compound & symmetry & functional & remark & result \\
\hline
beta-SeO2 & Pmc21 & HSE06+D3(BJ) & without LO-TO splitting & top zone-centre optical mode 963 cm⁻¹ \\
PbFeMn$_{2}$ & F$\bar{4}$3m, cubic & HSE06 & not the ground state & theoretical electronic band gap 0.0 eV \\
CoZr$_{2}$Si$_{2}$ & C2/m, monoclinic & PET-OMat-S (machine-learned potential) & without LO-TO splitting & top zone-centre optical mode 407 cm⁻¹ \\
PbSrSO$_{6}$ & P312, trigonal & SCAN0 & - & theoretical electronic band gap 4.0 eV \\